DFT results

formula & symmetry & case & theory & ⁴³Ca nuclear quadrupole coupling constant [MHz] & spin density integrated over the atom's Voronoi cell [electrons] \\
\hline
wurtzite AlN & - & Ca-Ga pair (CaAl–GaAl), charge 0, spin 1/2, about C1 symmetry, nucleus: Ca with 5 N at 2.18 to 2.92 Å, part of the defect, 2.22 Å from the atom with the most spin & PBEsol on HSE06 geometries & -3.59 & 0.047 \\
cubic Y2O3 & - & Ca-Zr pair (CaY–ZrY), charge +1, spin 1/2, on the Y site with 6 O at a mean 2.28 Å and the Y site with 6 O at a mean 2.28 Å, about C1 symmetry, nucleus: Ca with 6 O at 2.34 to 2.50 Å, part of the defect, 2.5 Å from the atom with the most spin & DD-PBE0 on HSE06 geometries & -5.12 & 0.000 \\
monoclinic HfO2 & P2_1/c & Ca-N pair (CaHf–NO), charge -2, spin 1/2, on the O site with 4 Hf at a mean 2.20 Å, about C1 symmetry, nucleus: Ca with 6 O at 2.18 to 2.36 Å and 1 N at 2.48 Å, part of the defect, 2.48 Å from the atom with the most spin & PBEsol on HSE06 geometries & 1.58 & 0.025 \\
wurtzite GaN & P6_3mc & Ca-Ca pair (CaGa–CaGa), charge -1, spin 1/2, about Cs symmetry, nucleus: Ca with 5 N at 2.20 to 2.93 Å, part of the defect, 2.29 Å from the atom with the most spin & PBEsol on HSE06 geometries & -3.78 & 0.012 \\